Calculated properties

Formula; Symmetry; Method; Result; expt.
cubic Cu6VWSe8; No. 216; r²SCAN+rVV10; "crystal density 6.01 g/cm^3; decomposition energy (negative if stable) 38 meV per atom; cohesive energy 4.14 eV atom⁻¹"; -
hexagonal FGT; No. 194; r2SCAN; "crystal density 6.77 g/cm^3; decomposition energy (negative if stable) 33 meV per atom; cohesive energy 3.81 eV atom⁻¹; density of states at the Fermi level 0.42 per eV per atom"; density 7.3 g/cm³ (hexagonal, calculated from X-ray cell)